Calculated properties

Sc5NiAg4 [P4/mmm] was studied in DFT-PBEsol, where its elastic constant C33 equals 114.0 GPa, its elastic constant C44 equals 47.34 GPa, its Poisson's ratio (Hill average) equals 0.348, its longitudinal speed of sound in a polycrystal equals 4.668 km/s, its transverse speed of sound in a polycrystal equals 2.251 km/s and its elastic Debye temperature equals 285.0 K.